A slab cut parallel to the (001) plane of CeSbTe (thickness ≈ 9 Å) was studied in DFT (PBEsol), where its work function equals 4.49 eV.
Within DFT (LDA), Ta substituting for Sc in Sc2MoSi2 [P4/mbm] (1 in 12) is found to have a density of states within about 0.4 eV of the Fermi level of 0.604 states/eV per atom.
Within hybrid DFT (HSE06), Mo_Si in Hf3Si2 [P4/mbm, No. 127] (substitution level 1/12) is found to have a density of states within about 0.4 eV of the Fermi level of 0.470 states/eV per atom.
Within DFT (r2SCAN), V_Ge^{0} (next to 1 Ni, 3 Pt and 6 Ti) in Ge4NiPt3Ti4 [Amm2, No. 38] (24-atom cell, μi = μi(pure element)) is found to have a formation energy of 4.15 eV.
K substituting for Ca in Ba2CaTaO6 [C2/m] (1 in 4) was studied in r2SCAN-L (remark: doubtful: it includes the strain energy of another functional's geometry), where its substitution energy equals 6.07 eV.
Within DFT (PBEsol), Cd_In in CIn2La6 [Fm-3m, No. 225] (substitution level 1/8) is found to have a substitution energy of 0.80 eV.
Te_Cl (site 1 of 2) in CaCl2H [P-1, No. 2] (substitution level 1/20) was studied in DFT (PBEsol), where its net spin moment of the cell equals 1 μB.
Within DFT (LDA), V_Na^{0} (site 1 of 2) in CdCl6MnNa2 [R3, No. 146] (periodic cell with 30 atoms) is found to have a net spin moment of the cell of 14 μB and a largest spin moment on one atom of 4.235 μB.
A (101) film of MnFe2Al3 (about 8 Å thick ({310} on the underlying cubic axes), with Ga for the outermost Al) was studied in AM05, where its density of states within about 0.2 eV of the Fermi level equals 1.107 states/eV per atom, its spin polarisation near the Fermi level equals -51.06 % and its largest spin moment on one atom equals 2.736 μB.
Within DFT (LDA), a (111) film of CoPt3 (about 11 Å thick) is found to have a density of states within about 0.2 eV of the Fermi level of 1.530 states/eV per atom, a spin polarisation near the Fermi level of -42.16 % and a largest spin moment on one atom of 1.906 μB.
Ti5Si3 [P63/mcm] was studied in hybrid DFT (HSE06), where its density of states within about 0.4 eV of the Fermi level equals 0.419 states/eV per atom.
V_N^{0} (next to 5 Hf and 1 Zr) in Hf3N2Zr [C2/m, No. 12] (36-atom cell, μi = μi(pure element)) was studied in DFT (r2SCAN) (remark: doubtful), where its formation energy equals 4.07 eV.